According to r2SCAN, GaScY2N4 (Cmmm, No. 65) has a lowest zone-center optical phonon frequency (negative if imaginary) of -129.8 cm^-1.
At the SevenNet-0 (machine-learned potential) level, ZnCd5Se3Te3 (Pm) shows a lowest zone-center optical phonon frequency (negative if imaginary) of 27.81 cm^-1.